DFT results

- β-tungsten, (1 1 0) surface plane, film thickness 8.0 Å: PBEsol density of states within about 0.2 eV of the Fermi level 1.054 states/eV per atom
- monoclinic Ti3Cu2Al4 (space group C2/m): PET-MAD-S 1.6 (machine-learned potential) energy of formation -0.4 eV per atom
- hexagonal ordered Nb2In0.5Ga0.5B (space group P-6m2), Cd incorporated on the In sublattice, site fraction 1/4: r2SCAN density of states within about 0.4 eV of the Fermi level 0.328 states/eV per atom
- Sc4Pt2CuZn (space group R-3m): MACE-MPA-0 (machine-learned potential) (remark: without LO-TO splitting) top optical phonon 193 cm⁻¹
- triclinic InAgAs2 (space group P-1): PBEsol lattice constant a 3.643 Å, lattice constant b 4.312 Å, lattice constant c 6.128 Å, density 7.123 g/cm³, mean distance to the nearest neighbour 2.588 Å, mean distance from Ag to its 6 nearest neighbours 2.736 Å
- orthorhombic Fr2Ni3S4 (space group Fmmm), (1 1 0) surface plane, film thickness 10.1 Å: r2SCAN mean distance to the nearest neighbour 2.458 Å, distance between the film's outermost nuclei 8.318 Å, shortest distance between two atoms 2.091 Å
- Ir2ZnGa (space group P4/mmm): r2SCAN density of states within about 0.2 eV of the Fermi level 0.199 states/eV per atom, mean Fermi velocity 10.80 10⁵ m/s
- trigonal Ba5V5O14 (space group P-3m1), As incorporated on the O sublattice (2-fold site), site fraction 1/14: WC (remark: doubtful: it includes the strain energy of another functional's geometry) substitution energy 4.4 eV
- orthorhombic ordered Sn0.375Ge0.625 (space group Pmm2), neutral Ge vacancy (site 3 of 3), 32-atom supercell, Sn-rich conditions: PET-MAD-S 1.6 (machine-learned potential) defect formation energy 1.3 eV
- Ir7Al (space group Fm-3m), Hg substituting for Al, 1 in 4: PBEsol density of states within about 0.4 eV of the Fermi level 0.815 states/eV per atom
- cubic mercury pyroantimonate (space group Fd-3m), neutral O vacancy (4-fold site), 44-site supercell, all Δμ = 0 relative to the elemental phases: r²SCAN+D3(BJ)-ATM defect formation energy 2.1 eV
- triclinic Lu4Zr3O12 (space group P-1): optB88-vdW theoretical widest gap near the Fermi level 4.093 eV, theoretical gap between filled and empty levels 4.093 eV
- tetragonal LaAgF4 (space group P4/mmm), (1 0 1) surface plane, film thickness 9.9 Å: HSE06 ionization potential 7.4 eV
- tetragonal HoPd2Si2 (space group I4/mmm): PBEsol largest spin moment on one atom 3.574 μB [measured: ordered moment 7.7 μB (for Ho)]
- tetragonal FeGaAl (space group I4mm), neutral Fe on the Ga site, periodic cell with 27 atoms: PBEsol (remark: doubtful: the moment doesn't fit the electron count, so bands are partly filled on this k-mesh) net spin moment of the cell 5.296 μB, largest spin moment on one atom 2.747 μB
- TiNiZnIn (space group F-43m), (110) surface, 8.7 Å film: LDA (remark: doubtful: it includes the strain energy of another functional's geometry) surface energy 1.5 J/m²
- tetragonal TiCoNiZn (space group I-4m2), Cu incorporated on the Co sublattice, site fraction 1/8: HSE06 density of states within about 0.4 eV of the Fermi level 0.386 states/eV per atom
- Na4HgP2 (space group R-3m), (11-20) surface, 9.9 Å film: MACE-MPA-0 (machine-learned potential) surface energy 0.4 J/m²
- trigonal ordered NbMoS1.5Se2.5 (space group P3m1), Ta incorporated on the Nb sublattice (site 2 of 2), site fraction 1/6: TM density of states within about 0.4 eV of the Fermi level 0.437 states/eV per atom
- cubic CoCuAl2 (space group Fm-3m), (1 1 0) surface plane, film thickness 4.1 Å: r2SCAN density of states within about 0.2 eV of the Fermi level 0.763 states/eV per atom
- rhombohedral BaZn2Al (space group R-3m), neutral Zn on the Al site, periodic cell with 32 atoms: r²SCAN+rVV10+SOC density of states within about 0.4 eV of the Fermi level 0.595 states/eV per atom
- tetragonal K2NaNbO4 (space group I-4), (1 0 0) surface plane, film thickness 14.3 Å: HSE12s ionization potential 6.8 eV
- tetragonal SrHfPd2 (space group P4/mmm), neutral Hf on the Pd site, periodic cell with 32 atoms: r2SCAN mean outward shift of the defect site's first shell of neighbours 0.049 Å, largest shift of a host atom 0.156 Å
- Fe2Hf3Si4 (space group C2/m), (010) surface, 5.8 Å film: PBEsol work function 4.5 eV